Simulation summary

[HSE06] cadmium dolomite (CdMgC₂O₆): calculated band gap = 5.60 eV
[HSE06] SnTiS₂Se₂ [P3m1], at p = 4 GPa: calculated band gap = 0.55 eV
[r²SCAN] MnReIr₁₀ [C2/m]: calculated band gap = 0.00 eV
[M05-2X] BaSrSn [F4̄3m]: calculated band gap = 2.44 eV
[DD-r²SCANH] K₃PS₃ [R3m]: calculated band gap = 4.66 eV
[r²SCANh+SOC] InAl₃P₂Sb₂ [P4̄m2]: calculated band gap = 1.68 eV
[HSE06] Ti3Bi2 [R-3m]: calculated band gap = 0.00 eV
[HSE06] Au3ZnGa2 [P4/mmm]: calculated band gap = 0.00 eV
[HSE06] AgCuGa₂Se₄ [I4̄2m]: calculated band gap = 0.83 eV
[PBEsol+DMFT] paramontroseite vanadium dioxide, biaxial ε∥ = +1.2%, (010) plane: calculated band gap = 0.00 eV; vs experiment: unstrained VO2 (P21/c): optical gap = 0.6 eV (threshold of d-d transitions, optical absorption)
[LDA+SOC] VZn₅ [Cmmm]: calculated band gap = 0.00 eV
[LDA] CsAuPbTe₂ [Cmme], cell parameters taken from CsAuCdTe₂: calculated band gap = 0.00 eV